Calculated properties

Compound  Space group  Method  Remark  Result
tetragonal barium strontium ruthenium oxide (Ba<sub>2</sub>SrRuO<sub>6</sub>)  I4/m  PBEsol+SOC  not the ground state  mean density of states in a window of roughly ±0.2 eV centred on E<sub>F</sub> 0.541 states/eV per atom; maximum local spin moment 1.214 Bohr magnetons; max. abs. orbital moment on a single atom 0.068 Bohr magnetons
SrInN  P4/nmm  WC  -  mean density of states in a window of roughly ±0.2 eV centred on E<sub>F</sub> 0.173 states/eV per atom